Calculated properties

With PET-MAD-S 1.6+D3(BJ) (machine-learned potential), we obtain for a 2D slab of GeSSe a formation energy from the elements of -0.18 eV per atom.
Calculations on Mo4SSe7 (Pm) (+1% uniaxial strain along [100]) with GFN1-xTB (tight binding) (remark: doubtful: it relaxed to a cell whose proportions differ from the given one's by over 8%) yield a harmonic mean of the directional hole effective masses of 1.237 m_0, a strain energy of 0.735 meV/atom and a σ_uniaxial (tensile > 0) of 1.159 GPa.